Within G0W0@r²SCAN, tetragonal In2AsP (No. 122) (start: r²SCAN) is found to have a G0W0-corrected r2SCAN minimum direct band gap of 0.81 eV and an energy of the minimum direct gap above E_g in r²SCAN-based G₀W₀ of 0.00 eV.

Within r2SCAN, tetragonal Al2Zr2BaO (No. 123) is found to have a magnetic moment per atom of 0.0 μB per atom.

tetragonal Zr4SeS (No. 99) was studied in r2SCAN, where its bulk modulus B_0 equals 99 GPa.

Within r2SCAN, orthorhombic IrY2LaN (No. 63) is found to have a density of 8.02 g cm⁻³, a ΔE vs. competing phases of 192 meV per atom, an energy of cohesion of 5.85 eV atom⁻¹ and an electronic density of states at the Fermi level N(E_F) of 0.70 per eV per atom.

Within r2SCAN, LaNb2O6 (Pmma) (remark: the magnetic order is undecided) is found to have a magnetic moment per atom of 0.1 μB per atom.

Within PBEsol, rhombohedral Ni2Li3 (No. 166) is found to have a formation energy from the elements of 0.1 eV atom⁻¹.

Ag7Ga6Te13 (C2221) was studied in r2SCAN, where its G equals 16 GPa and its modulus of elasticity in tension equals 42 GPa.

cubic WHfBaKO6 (No. 216) was studied in r2SCAN, where its formation energy from the elements equals -3.0 eV atom⁻¹.